Simulation summary

HSE06 on r2SCAN geometries gives a Zn atom (bonded to 4 O; 3.86 Å from the defect) at an O vacancy holding one H (charge +1; as H on metal; the missing O was bonded to 4 Zn; nearest metals Zn at 1.9 Å, Zn at 2.0 Å, Zn at 2.1 Å, Zn at 2.1 Å and Zn at 3.5 Å) in amorphous In-Zn-O with In:Zn = 1:5 (remark: such values missed their lab check; a learned potential made the glass) a quadrupole coupling C_Q of ⁶⁷Zn of 14.8 MHz.

LAK on r2SCAN geometries predicts that a Zn atom (bonded to 4 O; 3.90 Å from the defect) at an O vacancy (charge +2; the missing O was bonded to 1 Ga and 2 Zn; nearest metals Zn at 2.1 Å, Zn at 2.1 Å, Ga at 2.5 Å, Zn at 2.9 Å and Zn at 3.3 Å) in amorphous Ga-Zn-O with Ga:Zn = 1:2 (remark: such values missed their lab check; a learned potential made the glass; includes a lasting rearrangement of the glass) has a quadrupole coupling C_Q of ⁶⁷Zn of -11.4 MHz.

LAK on r2SCAN geometries gives a Zn atom (bonded to 5 O; 2.54 Å from the defect) at interstitial H (charge -1; as a hydroxyl; nearest metals Ga at 2.4 Å, Zn at 2.5 Å, In at 2.6 Å, In at 2.8 Å and In at 2.9 Å) in amorphous In-Ga-Zn oxide (In:Ga:Zn = 3:1:1) (remark: such values missed their lab check; a learned potential made the glass; it may ionize in a larger cell; metals trap two of the electrons, and in HSE06 such forms are almost never as stable as charge +1; includes a lasting rearrangement of the glass) a quadrupole coupling C_Q of ⁶⁷Zn of -15.4 MHz.

HSE06 on r2SCAN geometries predicts that a Zn atom (with a share of the trapped electrons; neighbours O at 1.95, 1.98 and 2.08 Å; nearest metal Ga at 2.37 Å; 4.7 Å from the defect) at an O vacancy holding one H (charge -1; as H on metal; the missing O was bonded to 1 Ga and 2 Zn; nearest metals Zn at 1.5 Å, Zn at 2.1 Å, Ga at 2.7 Å, Ga at 2.9 Å and Ga at 3.4 Å) in amorphous Ga-Zn-O with Ga:Zn = 1:1 (remark: such values missed their lab check; a learned potential made the glass; metals trap two of the electrons) has a quadrupole coupling C_Q of ⁶⁷Zn of 17.6 MHz and a field-gradient asymmetry η of 0.87.

r2SCAN gives a Zn atom (neighbours O at 1.91, 1.97, 2.04 and 2.06 Å; nearest metal Zn at 2.89 Å; 3.25 Å from the defect) at interstitial H (charge +1; as a hydroxyl; nearest metals Zn at 2.4 Å, In at 2.6 Å, In at 2.8 Å, In at 2.9 Å and In at 3.0 Å) in amorphous In-Zn-O with In:Zn = 2:1 (remark: such values missed their lab check; a learned potential made the glass; the structure isn't a minimum in HSE06) a quadrupole coupling C_Q of ⁶⁷Zn of 28.2 MHz and a field-gradient asymmetry η of 0.78.

LAK on r2SCAN geometries gives a Zn atom (bonded to 3 O and 1 H; to 4 O without the defect; 1.80 Å from the defect) at an O vacancy holding two H (charge +2; as one H on metal and a hydroxyl; the missing O was bonded to 4 Zn; nearest metals Zn at 1.9 Å, Zn at 1.9 Å, Zn at 2.1 Å, Zn at 3.2 Å and Zn at 3.4 Å) in amorphous In-Zn-O with In:Zn = 1:3 (remark: such values missed their lab check; a learned potential made the glass) a quadrupole coupling C_Q of ⁶⁷Zn of -18.9 MHz.

r2SCAN predicts that a Zn atom (bonded to 4 O; 3.39 Å from the defect) at interstitial H (charge -1; as H on metal; nearest metals In at 1.8 Å, Zn at 2.4 Å, Zn at 2.5 Å, In at 2.8 Å and Zn at 3.0 Å) in amorphous mixed oxide of indium, gallium and zinc in the atomic proportions 2:1:3 (remark: such values missed their lab check; a learned potential made the glass; usually not the lowest form at this charge) has a quadrupole coupling C_Q of ⁶⁷Zn of -28.4 MHz and a field-gradient asymmetry η of 0.46.

LAK on r2SCAN geometries gives a Zn atom (bonded to 5 O; to 4 O without the defect; 3.67 Å from the defect) at interstitial H (charge -1; as H on metal; nearest metals Zn at 1.6 Å, Ga at 2.2 Å, Ga at 2.6 Å, Ga at 3.0 Å and Zn at 3.1 Å) in amorphous In-Ga-Zn oxide (In:Ga:Zn = 1:1:4) (remark: such values missed their lab check; a learned potential made the glass; usually not the lowest form at this charge; includes a lasting rearrangement of the glass) a quadrupole coupling C_Q of ⁶⁷Zn of 8.9 MHz.

HSE06 on r2SCAN geometries gives a Zn atom (neighbours O at 1.91, 1.97, 2.02 and 2.13 Å; nearest metal In at 3.09 Å; 1.99 Å from the defect) at an O vacancy (charge +2; the missing O was bonded to 2 Ga and 1 Zn; nearest metals Zn at 2.0 Å, Ga at 2.4 Å, Ga at 3.0 Å, Zn at 3.5 Å and In at 3.6 Å) in amorphous mixed oxide of indium, gallium and zinc in the atomic proportions 1:4:1 (remark: such values missed their lab check; a learned potential made the glass) a quadrupole coupling C_Q of ⁶⁷Zn of 50.3 MHz and a field-gradient asymmetry η of 0.32.

r2SCAN with semicore states gives a Zn atom (bonded to 4 O at 1.96 to 2.07 Å) in amorphous mixed oxide of indium, gallium and zinc in the atomic proportions 1:3:6 (melt-quench model no. 6, without defects) (remark: such values missed their lab check; a learned potential made the glass; the sign means little, as η is near 1) a quadrupole coupling C_Q of ⁶⁷Zn of 18.2 MHz.

HSE06 on r2SCAN geometries predicts that a Zn atom (bonded to 4 O; 3.93 Å from the defect) at an O vacancy holding two H (charge 0; as two H on metals; the missing O was bonded to 3 In; nearest metals In at 2.1 Å, In at 2.2 Å, In at 2.2 Å, In at 3.0 Å and In at 3.4 Å) in amorphous In-Ga-Zn oxide (In:Ga:Zn = 4:1:1) (remark: such values missed their lab check; a learned potential made the glass) has a quadrupole coupling C_Q of ⁶⁷Zn of -19.1 MHz.

r2SCAN predicts that a Zn atom (bonded to 4 O; to 5 O without the defect; 3.47 Å from the defect) at interstitial H (charge -1; as H on metal; nearest metals Ga at 1.6 Å, Ga at 1.9 Å, Zn at 3.1 Å, In at 3.1 Å and Ga at 3.4 Å) in amorphous mixed oxide of indium, gallium and zinc in the atomic proportions 2:1:2 (remark: such values missed their lab check; a learned potential made the glass; usually not the lowest form at this charge; includes a lasting rearrangement of the glass) has a quadrupole coupling C_Q of ⁶⁷Zn of 23.6 MHz and a field-gradient asymmetry η of 0.67.

r2SCAN gives a Zn atom (bonded to 4 O; 3.96 Å from the defect) at an O vacancy holding one H (charge +1; as H on metal; the missing O was bonded to 1 In and 2 Zn; nearest metals Zn at 1.8 Å, Zn at 1.9 Å, In at 2.4 Å, In at 3.4 Å and Zn at 3.5 Å) in amorphous In-Zn oxide (In:Zn = 1:1) (remark: such values missed their lab check; a learned potential made the glass) a quadrupole coupling C_Q of ⁶⁷Zn of -24.7 MHz and a field-gradient asymmetry η of 0.85.

r2SCAN with semicore states gives a Zn atom (bonded to 6 O at 2.00 to 2.36 Å) in amorphous In-Zn oxide (In:Zn = 1:2) (defect-free, quenched sample 3) (remark: such values missed their lab check; a learned potential made the glass; the sign means little, as η is near 1) a quadrupole coupling C_Q of ⁶⁷Zn of -10.8 MHz.

r2SCAN gives a Zn atom (bonded to 4 O; 2.56 Å from the defect) at an O vacancy with one H 2.2 Å away (charge -1; as H on metal; the missing O was bonded to 2 In and 1 Ga; the metals nearest to the vacant site are In at 1.4 Å, In at 1.9 Å, Ga at 2.9 Å, Zn at 3.0 Å and Ga at 3.1 Å) in amorphous InGaZnO4 with a low mass density of 5.53 g cm⁻³ (remark: such values missed their lab check; a learned potential made the glass; it may ionize in a larger cell; metals trap two of the electrons, and in HSE06 such forms are almost never as stable as charge +1) a quadrupole coupling C_Q of ⁶⁷Zn of 26.3 MHz and a field-gradient asymmetry η of 0.15.

HSE06 on r2SCAN geometries gives a Zn atom (bonded to 4 O; 3.79 Å from the defect) at an O vacancy (charge 0; the missing O was bonded to 2 In and 2 Ga; nearest metals Ga at 1.7 Å, In at 1.9 Å, Ga at 2.6 Å, In at 2.7 Å and Ga at 3.6 Å) in amorphous mixed oxide of indium, gallium and zinc in the atomic proportions 2:3:1 (remark: such values missed their lab check; a learned potential made the glass) a quadrupole coupling C_Q of ⁶⁷Zn of 21.6 MHz.

LAK on r2SCAN geometries predicts that a Zn atom (bonded to 4 O; to 3 O without the defect; 3.90 Å from the defect) at interstitial H (charge -1; as H on metal; nearest metals Zn at 1.6 Å, Zn at 1.7 Å, Zn at 3.1 Å, Zn at 3.5 Å and Ga at 3.5 Å) in amorphous Ga-Zn-O with Ga:Zn = 1:5 (remark: such values missed their lab check; a learned potential made the glass; usually not the lowest form at this charge; includes a lasting rearrangement of the glass) has a quadrupole coupling C_Q of ⁶⁷Zn of 18.8 MHz.

r2SCAN predicts that a Zn atom (bonded to 4 O; 3.28 Å from the defect) at an O vacancy (charge +2; the missing O was bonded to 2 In, 1 Ga and 1 Zn; nearest metals Ga at 2.1 Å, In at 2.3 Å, Zn at 2.6 Å, In at 3.1 Å and Zn at 3.3 Å) in amorphous mixed oxide of indium, gallium and zinc in the atomic proportions 1:2:1 (remark: such values missed their lab check; a learned potential made the glass) has a quadrupole coupling C_Q of ⁶⁷Zn of 15.1 MHz and a field-gradient asymmetry η of 0.76.

LAK on r2SCAN geometries gives a Zn atom (bonded to 4 O; 2.63 Å from the defect) at an O vacancy with one H 4.1 Å away (charge -1; as H on metal; the missing O was bonded to 2 Ga and 1 Zn; the metals nearest to the vacant site are Zn at 1.3 Å, Ga at 1.4 Å, Ga at 2.5 Å, Ga at 3.3 Å and Ga at 3.7 Å) in amorphous Ga-Zn-O with Ga:Zn = 2:1 (remark: such values missed their lab check; a learned potential made the glass; metals trap two of the electrons; includes a lasting rearrangement of the glass) a quadrupole coupling C_Q of ⁶⁷Zn of 13.6 MHz.

r2SCAN predicts that a Zn atom (bonded to 4 O; 3.23 Å from the defect) at an O vacancy (charge 0; the missing O was bonded to 3 In and 1 Zn; nearest metals Zn at 1.6 Å, In at 2.1 Å, In at 2.3 Å, In at 2.8 Å and In at 2.9 Å) in amorphous mixed oxide of indium, gallium and zinc in the atomic proportions 5:1:6 (remark: such values missed their lab check; a learned potential made the glass; the sign means little, as η is near 1) has a quadrupole coupling C_Q of ⁶⁷Zn of 17.2 MHz and a field-gradient asymmetry η of 0.92.

HSE06 on r2SCAN geometries gives a Zn atom (bonded to 4 O; 3.28 Å from the defect) at an O vacancy with one H 2.4 Å away (charge -1; as H on metal; the missing O was bonded to 2 In, 1 Ga and 1 Zn; the metals nearest to the vacant site are In at 1.5 Å, In at 1.8 Å, Zn at 2.6 Å, Ga at 2.9 Å and Zn at 3.7 Å) in amorphous In-Ga-Zn oxide (In:Ga:Zn = 5:1:3) (remark: such values missed their lab check; a learned potential made the glass; it may ionize in a larger cell; metals trap two of the electrons, and in HSE06 such forms are almost never as stable as charge +1; the sign means little, as η is near 1) a quadrupole coupling C_Q of ⁶⁷Zn of 10.9 MHz.